According to HSEsol, MgGeAsP [I212121] (remark: doubtful: it includes the strain energy of another functional's geometry) has a mixing enthalpy with respect to I-42d MgGeP2 and I-42d MgGeAs2 of 4.454 meV atom⁻¹.